DFT (r2SCAN) gives a defect pair of a N-on-O substitution and a Zn-on-Al substitution (NO–ZnAl) in α-alumina (most stable configuration of each charge state) (remark: the supercell may bias an open shell's anisotropy; not checked against measurements) a lowest principal value of the elastic dipole (positive if it expands the crystal) (charge 0) of 8.0 eV, a middle principal value of the elastic dipole (positive if it expands the crystal) (charge 0) of 8.7 eV and a highest principal value of the elastic dipole (positive if it expands the crystal) (charge 0) of 16.8 eV. RPBE//r2SCAN+rVV10 predicts that a neutral N atom on Si's site in clean strained-Si (001) surface (2×1, +3.0% in-plane strain) (cell cross-section 2.51 nm² parallel to the surface) (remark: r2SCAN+rVV10 missed its lab check; a bare dimer is flat rather than buckled in some state; includes a rearrangement of the surface; on this stretched face a flat dimer may be lower) has a segregation energy from the ninth atomic layer to the third atomic layer (under a dimer row) (negative if favourable) of -2.16 eV and a segregation energy from the ninth atomic layer to the sixth atomic layer (negative if favourable) of -0.14 eV. HSE06-D3(BJ)//r2SCAN+rVV10 with a ωB97M-V cluster correction gives the reaction N-H* + TiCp(NMe2)3 → N-Ti(C5H5)(NMe2)2* + HNMe2 (first ligand exchange) on β-Si3N4(0001) with 6.0 NH2 and 6.0 NH per nm² (1.50 nm² cell) (remark: not checked against measurements; includes a rearrangement after desorption) a desorption energy of the gaseous product of -0.69 eV. DFT-PBEsol predicts that orthorhombic antipolar ZrO2 (space group No. 61, Pbca) containing gallium on 12.5% of its cation sites and charge-balancing oxygen vacancies on 3.12% of its O sites (-2% biaxial strain relative to the polar phase's (001) plane, lowest-energy orientation for this phase, one Zr28Ga4O62 SQS cell) (remark: not checked against measurements) has a shortest edge of the pseudocubic cell of 4.936 Å, a middle edge of the pseudocubic cell of 5.144 Å and a longest edge of the pseudocubic cell of 5.203 Å. DD-RSH-CAM predicts that an Ir-on-Hf substitution (IrHf) in CdI2-type hafnium disulfide has a distance from the Ir atom to its nearest neighbour, S (charge 0) of 2.40 Å, a displacement of the Ir atom from the lattice site (charge 0) of 0.00 Å, a distance from the Ir atom to its nearest neighbour, S (charge -1) of 2.43 Å and a displacement of the Ir atom from the lattice site (charge -1) of 0.02 Å. rev-vdW-DF2 predicts that an ordered monolayer of the phosphonic acid C12H11O3P (R-PO(OH)2 → RPO3H* + ½ H2, R = biphenyl-4-yl) on pristine Co(0001) (packing density 3.17 molecules/nm², 1 per supercell) (remark: not checked against measurements) has a reaction energy per molecule (from the uncoated surface and the gas, negative if favourable) of -2.36 eV, a reaction energy per area (from the uncoated surface and the gas, negative if favourable) of -7.5 eV/nm² and a work function of the uncoated surface of 5.23 eV. ωB97M-V/SMD//B3LYP-D4 with no outer waters gives [Zr(C2H4NO2)(C2H5NO2)(OH)(H2O)3]²⁺ dissolved in water (pentagonal bipyramidal, singlet, ligand bound by 1 amine N and 2 carboxyl O, protonated at amine N; ligand, in any protonation state: glycinate) a lowest Wiberg bond order from Zr to the ligand's carboxyl O of 0.43, a highest Wiberg bond order from Zr to the ligand's carboxyl O of 0.56, a Wiberg bond order from Zr to the ligand's amine N of 0.41, a Wiberg bond order from Zr to hydroxide of 1.08, a lowest Wiberg bond order from Zr to water of 0.33 and a highest Wiberg bond order from Zr to water of 0.39. RPBE//r2SCAN+rVV10 gives the reaction NH3(g) → NH2* + H* (dissociative adsorption; NH2 goes to the In atom and H to the P atom) at the two atoms of one dimer (bare In and bare P) on clean InP(001)-(2×4) mixed-dimer reconstruction (calculated in a cell of 2.77 square nanometers) (remark: r2SCAN+rVV10 missed its lab check on barriers) an activation barrier (from the adsorbed state) of 1.33 eV, a transition-state energy (relative to the separated reactants) of 0.93 eV and a reverse barrier of 0.72 eV.